Computed values

AuGa3O6 (P21/c) by DFT-HSE06 => theoretical smallest direct gap 3.54 eV, theoretical density 7.64 g/cm³
CaAs2O6 (#162) by DFT-HSE06 => theoretical smallest direct gap 6.09 eV
Co(SO4)F (P-1) by r²SCAN+U+rVV10 => theoretical smallest direct gap 1.47 eV
VSe (#166) by DFT-HSE06 => theoretical smallest direct gap 2.47 eV